DFT results

Calculations on an In atom (neighbours O at 2.05, 2.11, 2.16, 2.18, 2.24 and 2.36 Å; nearest metal Zn at 2.98 Å; 4.3 Å from the defect) at interstitial H (charge 0; as H on metal; nearest metals Zn at 1.8 Å, Zn at 1.8 Å, Zn at 3.4 Å, Zn at 3.4 Å and Ga at 3.5 Å) in reduced-density amorphous InGaZnO4 (ρ = 5.53 g cm⁻³) with r2SCAN (remark: a learned potential made the glass; this form is never the stable one in HSE06) yield a local s spin magnetization inside the PAW sphere of -0.001 electrons, a p-projected spin density integrated over the atomic PAW sphere of 0.000 electrons and a local d spin magnetization in the PAW sphere of 0.001 electrons.